Within r2SCAN, Rb4KHg3F12 (space group Im-3m, No. 229) is found to have a Hg-5d N(E_F) per eV per Hg atom of 0.69 and a F-2p N(E_F) per eV per F atom of 0.31.
Ca3Ni2Zn4 (space group C2/m, No. 12) was studied in r2SCAN, where its Ca-3d N(E_F) per eV per Ca atom equals 0.52, its Ni-3d N(E_F) per eV per Ni atom equals 0.54 and its Zn-3d N(E_F) per eV per Zn atom equals 0.008.
Pd3Pt12Ga (space group P4/mmm, No. 123) was studied in r2SCAN, where its Pd-4d N(E_F) per eV per Pd atom equals 1.40, its Pt-5d N(E_F) per eV per Pt atom equals 1.33, its Ga-4s N(E_F) per eV per Ga atom equals 0.080 and its Ga-4p N(E_F) per eV per Ga atom equals 0.12.
V4SiC2As (space group P-6m2, No. 187) was studied in r2SCAN, where its V-3d N(E_F) per eV per V atom equals 1.08, its Si-3p N(E_F) per eV per Si atom equals 0.25, its C-2p N(E_F) per eV per C atom equals 0.077, its As-4s N(E_F) per eV per As atom equals 0.039 and its As-4p N(E_F) per eV per As atom equals 0.17.
Mg2SbS (space group R-3m, No. 166) was studied in r2SCAN, where its Sb-5s N(E_F) per eV per Sb atom equals 0.013, its Sb-5p N(E_F) per eV per Sb atom equals 0.84 and its S-3p N(E_F) per eV per S atom equals 0.010.
La2Ni2Ga (space group C2/c, No. 15) was studied in r2SCAN, where its La-5d N(E_F) per eV per La atom equals 0.71, its La-4f N(E_F) per eV per La atom equals 0.091, its Ni-3d N(E_F) per eV per Ni atom equals 0.46, its Ga-4s N(E_F) per eV per Ga atom equals 0.035 and its Ga-4p N(E_F) per eV per Ga atom equals 0.53.
RbPbCo2Br8 (space group R-3, No. 148) was studied in r2SCAN+U+rVV10, where its Pb-6s N(E_F) per eV per Pb atom equals 0.71, its Pb-6p N(E_F) per eV per Pb atom equals 0.006, its Co-3d N(E_F) per eV per Co atom equals 0.41 and its Br-4p N(E_F) per eV per Br atom equals 0.72.
Within r2SCAN, Pd3GeAs (space group Pmc21) is found to have a Pd-4d N(E_F) per eV per Pd atom of 0.23, a Ge-4s N(E_F) per eV per Ge atom of 0.069, a Ge-4p N(E_F) per eV per Ge atom of 0.33, an As-4s N(E_F) per eV per As atom of 0.044 and an As-4p N(E_F) per eV per As atom of 0.54.
Within r2SCAN, Rh2TiIn (space group P4/mmm, No. 123) is found to have a Rh-4d N(E_F) per eV per Rh atom of 0.62, a Ti-3d N(E_F) per eV per Ti atom of 0.59, an In-5s N(E_F) per eV per In atom of 0.033 and an In-5p N(E_F) per eV per In atom of 0.28.
Within r2SCAN, Y4SiAsS2 (space group P2/m, No. 10) is found to have an Y-4d N(E_F) per eV per Y atom of 0.33, a Si-3p N(E_F) per eV per Si atom of 0.11, an As-4s N(E_F) per eV per As atom of 0.002, an As-4p N(E_F) per eV per As atom of 0.064 and a S-3p N(E_F) per eV per S atom of 0.047.
Within r2SCAN, Ti3Co2Ni (space group P-3m1, No. 164) is found to have a Ti-3d N(E_F) per eV per Ti atom of 0.78, a Co-3d N(E_F) per eV per Co atom of 0.24 and a Ni-3d N(E_F) per eV per Ni atom of 0.47.
Within r2SCAN, SrAg2GaAl (space group P4/nmm, No. 129) is found to have a Sr-4d N(E_F) per eV per Sr atom of 0.61, an Ag-4d N(E_F) per eV per Ag atom of 0.073, a Ga-4s N(E_F) per eV per Ga atom of 0.060, a Ga-4p N(E_F) per eV per Ga atom of 0.59 and an Al-3p N(E_F) per eV per Al atom of 0.77.
Within r2SCAN, CoNi2 (space group Pm) is found to have a Co-3d N(E_F) per eV per Co atom of 1.05 and a Ni-3d N(E_F) per eV per Ni atom of 1.04.
MnPdAs (space group Pnma, No. 62) was studied in r2SCAN, where its Mn-3d N(E_F) per eV per Mn atom equals 0.094, its Pd-4d N(E_F) per eV per Pd atom equals 0.21, its As-4s N(E_F) per eV per As atom equals 0.042 and its As-4p N(E_F) per eV per As atom equals 0.32.
Within r2SCAN, BaNbRhAs2 (space group I-4m2) is found to have a Ba-5d N(E_F) per eV per Ba atom of 0.22, a Nb-4d N(E_F) per eV per Nb atom of 1.28, a Rh-4d N(E_F) per eV per Rh atom of 0.81, an As-4s N(E_F) per eV per As atom of 0.013 and an As-4p N(E_F) per eV per As atom of 0.19.
Co3Te4 (space group C2/m, No. 12) was studied in r2SCAN, where its Co-3d N(E_F) per eV per Co atom equals 0.44, its Te-5s N(E_F) per eV per Te atom equals 0.012 and its Te-5p N(E_F) per eV per Te atom equals 0.22.